DFT results

crystal & space group & functional & remark & net spin moment [μB/atom] \\
\hline
delta-ammonium bromide & - & r2SCAN+D4 & - & 0.0 \\
cuprite (copper(I) oxide) & - & r²SCAN & - & 0.0 \\
Tl2HgSiTe4 & I-42m & r2SCAN+rVV10 & - & 0.0 \\
NbO2(OCN) & P21 & rev-vdW-DF2 & - & 0.0 \\
CsF5 & I4/mmm & r²SCAN & - & 0.0 \\
Sn5S2Br6 & C2/m & r2SCAN+rVV10 & - & 0.0 \\
K2PtS2 & Immm & r2SCAN+rVV10 & - & 0.0 \\
HfTiSi & I4/mmm & r²SCAN & - & 0.0 \\
LiNbCl6 & R-3 & r2SCAN+D4 & - & 0.0 \\
MgCuSb & F-43m & r2SCAN+rVV10 & - & 0.0 \\
LuPaO4 & I41/amd & GGA-PBEsol & - & 0.0 \\
KNaSb2S4 & P-1 & r2SCAN+rVV10 & - & 0.0 \\
NaPdH & P4/mmm & r²SCAN & - & 0.0 \\
Li3AgH & Pm-3m & r²SCAN & - & 0.0 \\
Sc2ON & I41/amd & r²SCAN & - & 0.0 \\
Rh5Zn2In33Ga4 & P4 & r²SCAN & - & 0.0 \\
La2SbBr2 & P-3m1 & r2SCAN+rVV10 & - & 0.0 \\
La3In3SnTe7 & R3 & r2SCAN+rVV10 & - & 0.0 \\
CsInTe2 & C2/c & r2SCAN+rVV10 & - & 0.0 \\
DyZrB4 & P6/mmm & r²SCAN & 4f moments left out & 0.0 \\
TiNbNi2P16 & P312 & r²SCAN & - & 0.0 \\
SrZn2O3 & Immm & r²SCAN & - & 0.0 \\
huntite-type terbium aluminum borate & - & r²SCAN & 4f moments left out & 0.0 \\
cubic BaMoO3 & - & r2SCAN+rVV10 & - & 0.0 \\
Tl2PtTiSe4 & I4/mcm & r2SCAN+rVV10 & - & 0.0 \\
Mg2Pt & I4/mcm & r2SCAN+rVV10 & - & 0.0 \\
CdI2-type titanium ditelluride & - & r²SCAN & - & 0.0 \\
Ba2AgF7 & C2/m & r²SCAN & - & 0.0 \\
YOBr & R-3m & vdW-DF3-opt2 & - & 0.0 \\
Zr3In & Pm-3m & GGA-PBE & - & 0.0 \\
SrPdAl & Cmcm & r²SCAN & - & 0.0 \\
SnRuSe & Pmn21 & r2SCAN+rVV10 & - & 0.0 \\